DFT results

With MACE-MPA-0+D3(BJ) (machine-learned potential), we obtain for ScInNb₂S₈ (#3) a cell volume per atom of 20 Å³ per atom.